Simulation summary

Within r2SCAN+rVV10, TaTeSe in P21/m is found to have a field gradient Vzz (Ta) of -17.9 ×10²¹ V/m², a field gradient's asymmetry (Ta) of 0.02, a quadrupole coupling size (Ta) of 1368 MHz, a highest NQR line (Ta) of 293 MHz, a field gradient Vzz (Te) of 9.28 ×10²¹ V/m² and a field gradient's asymmetry (Te) of 0.95.